Computed values

At the GGA-PBE level, ReRh3 (P63/mmc) shows a volume per atom of 14.1 Å³ per atom.

According to HSE06@PBE, an isolated sheet of SSeW (remark: doubtful) has an electron affinity of 2.87 eV.